Compound & Space group & System & Functional & Calculated band gap [eV] \\
\hline
orthorhombic RhNi3 & Pmmn, #59 & (100) facet, 8.2-Å-thick slab & HSE06 & 0.0 \\
tetragonal ZrAuCu & I4mm, #107 & - & HSE06 & 0.0 \\
monoclinic Pb3SSe2 & C2/c, #15 & - & r2SCAN+rVV10 & 0.6 \\
orthorhombic RuCo2Ni2RhAl6 & Pmm2, #25 & - & HSE06 & 0.0 \\
rhombohedral Sc3Rh4Zn & R-3m, #166 & (10-10) facet, 3.8-Å-thick slab & HSE06 & 0.0 \\
monoclinic MgPd7Sb2As2 & C2/m, #12 & (001) facet, 15.0-Å-thick slab & v2-sregTM & 0.0 \\
monoclinic CdZn3S3Se & Cm, #8 & (010) facet, 9.8-Å-thick slab & LDA & 1.9 \\
monoclinic Cd4HgSeTe4 & Cm, #8 & - & HSE06 & 0.9 \\